Calculated properties

p(2×2)-reconstructed clean Si(100) with buckled dimers, one impact of a neutral 25 eV Xe atom, incidence: normal, aim offset: 0.1 Å from the highest Si, impact parameters: 0.10 Å (Si, top) and 1.82 Å (Si, 1.4 Å below top), slab: 0 K by r2SCAN molecular dynamics (remark: the slab is thin for this impact; one trajectory, not a mean) → maximum depth d_max of Xe below the topmost host atom (negative above it) 2.11 Å